Calculated properties

At the DFT (r2SCAN) level, the (2 1 0) surface of RbAu3Ga2 (Pnma, #62) shows a surface energy σ of 0.58 J/m².
At the DFT (r2SCAN) level, the (3 1 0) surface of Hf3Ge2 (P4/mbm, #127) shows a surface energy σ of 2.03 J/m².
According to DFT (r2SCAN), the (0 1 1) surface of ZrTi2N4 (Cmcm, #63) has a surface energy σ of 1.91 J/m².
At the DFT (r2SCAN) level, the (11-20) surface of BaSn3O4 (P-62c, #190) shows a surface energy σ of 0.45 J/m².
At the r²SCAN+rVV10 level, the (1 0 0) surface of NaAgTe (Pnma, #62) shows a surface energy σ of 0.44 J/m².
According to r²SCAN+U, the (0 0 1) surface of Mg2MoO4 (Pbca, #61) has a surface energy σ of 1.22 J/m².
At the DFT-PBEsol level, the (01-12) surface of geikielite (MgTiO3) (R-3) shows a surface energy σ of 1.23 J/m².
At the r²SCAN+rVV10 level, the (11-20) surface of Rb4MgF6 (R-3c, #167) shows a surface energy σ of 0.37 J/m².
At the DFT-PBEsol level, the (20-21) surface of ZrRuSi (P-62m) shows a surface energy σ of 2.37 J/m².
According to DFT (r2SCAN), the (101) surface of La3U2O10 (C2/m) (remark: may be polar) has a surface energy σ of 0.98 J/m².
At the r²SCAN+rVV10 level, the (221) surface of ThReB4 (Cmmm) shows a surface energy σ of 2.64 J/m².
At the r²SCAN+rVV10 level, the (21-34) surface of LiBiS2 (R-3m, #166) shows a surface energy σ of 0.51 J/m².
According to DFT (r2SCAN), the (110) surface of LaGeSe3 (P21/c) has a surface energy σ of 0.40 J/m².
According to DFT (r2SCAN), the (20-21) surface of Sc3CuAl3Si2 (P-62m, #189) has a surface energy σ of 1.45 J/m².
According to r²SCAN+rVV10, the (001) surface of Ta4Ga2N (Pbam) has a surface energy σ of 2.71 J/m².
At the r²SCAN+rVV10 level, the (0 0 1) surface of Cu16Cd8Sn7ReTe16S16 (Fmm2, #42) shows a surface energy σ of 0.47 J/m².